Simulation summary

Compound  Space group  Theory  Remark  Highest zone-center phonon [cm-1]
tetragonal BaMgO$_2$  P4/nmm  rigid-ion Morse (force field)  without LO-TO splitting  614